First-principles data

r2SCAN+U+rVV10 fit to orders run on MnCl2 (manganese chloride) in Pnnm, transition: Néel finished: paramagnetic Curie temperature θ_p by total-energy mapping of magnetic orders = -127 K, spin-wave bandwidth (total-energy mapping method) = 16 meV, spin-wave velocity v_sw from exchange constants fitted to different magnetic orders = 6.0 km s⁻¹; vs expt.: MnCl2 (phase not stated): Curie-Weiss temperature -3.3 K (Curie-Weiss fit, 13.9 to 300 K)
r2SCAN+U fit to orders run on CoCrO5P in C2/c, transition: Néel finished: paramagnetic Curie temperature θ_p by total-energy mapping of magnetic orders = -19 K, spin-wave bandwidth (total-energy mapping method) = 31 meV, spin-wave velocity v_sw from exchange constants fitted to different magnetic orders = 5.3 km s⁻¹